According to r2SCAN with HSE06 band edges, a $\mathrm{Mo_{i}}$ center in Y$_{2}$Mo$_{4}$O$_{15}$ in P2$_{1}$/c (in the growth environment that most promotes this defect) has a formation energy with Fermi level in mid gap of 2.13 eV.
At the r2SCAN with HSE06 band edges level, a $\mathrm{F_{S}}$ center in Ag$_{3}$PS$_{4}$ in Pmn2$_{1}$ (4b site (0.22, 0.66, 0.57), under growth conditions most favorable to the defect) shows a formation energy with Fermi level in mid gap of 1.00 eV.